With r²SCAN, we obtain for the 11 non-hydroxyl O atoms (those within 4 Å of the defect) at interstitial H (charge +1; as a hydroxyl; nearest metals Zn at 2.6 Å, Ga at 2.7 Å, In at 2.7 Å, Zn at 2.7 Å and Zn at 2.8 Å) in a-InGaZnO₄ cooled at a rate of 270 × 10¹² K/s (remark: not checked against measurements; a learned potential made the glass; without the cell's charged background, about 0.2 eV higher per unit of positive charge) a mean initial-state O 1s binding-energy shift (relative to the same atoms without the defect) of 0.04 eV.